{"compound": "TlTe", "space_group": "No. 140", "system": "-2% (100) biaxial strain", "method": "r2SCAN meta-GGA", "remark": "doubtful", "density of states within about 0.4 eV of the Fermi level [states/eV per atom]": 0.194}
{"compound": "ordered Ta1.5Nb0.5C", "space_group": "No. 11", "method": "SCAN", "density of states within about 0.4 eV of the Fermi level [states/eV per atom]": 0.283}
{"compound": "ordered W0.75Mo0.25S0.5Te1.5", "space_group": "No. 6", "system": "at p = 2 GPa", "method": "DFT-LDA", "density of states within about 0.4 eV of the Fermi level [states/eV per atom]": 0.326}
{"compound": "RuPtCu2Al8", "space_group": "No. 5", "system": "+0.5% (001) biaxial strain", "method": "DFT (PBE)", "density of states within about 0.4 eV of the Fermi level [states/eV per atom]": 0.454, "energy relative to the unstrained cell [meV/atom]": 0.321, "mean in-plane stress, positive in tension [GPa]": 0.622}
{"compound": "HfWZrC3", "space_group": "No. 164", "system": "at p = 15 GPa", "method": "DFT (PBEsol)", "density of states within about 0.4 eV of the Fermi level [states/eV per atom]": 0.251}
{"compound": "Ti3ReSe8", "space_group": "No. 187", "system": "at p = 0.5 GPa", "method": "vdW-DF", "density of states within about 0.4 eV of the Fermi level [states/eV per atom]": 0.438}
{"compound": "WMo2ReS8", "space_group": "No. 25", "system": "+3% [100] uniaxial strain, lateral dimensions fixed", "method": "PBE+D3(BJ)", "density of states within about 0.4 eV of the Fermi level [states/eV per atom]": 0.262}
{"compound": "Cr2MoO9", "space_group": "Cmmm", "method": "r2SCAN meta-GGA", "remark": "doubtful", "density of states within about 0.4 eV of the Fermi level [states/eV per atom]": 0.307}